compound; symmetry; case; theory; remark; ²⁹Si a_iso [MHz]; anisotropic ²⁹Si hyperfine constant b (A∥ = a + 2b) [MHz]
4H-silicon carbide; P6_3mc; interstitial Ti, 4H polytype, charge +1, spin 3/2, about C3v symmetry, nucleus: Si with 4 C at 1.86 to 1.97 Å and 1 Ti at 2.47 Å, 2.47 Å from the atom with the most spin, mean of 3 alike; r2SCAN on HSE06 geometries; the isotropic part lacks core polarization; 7.82; 0.35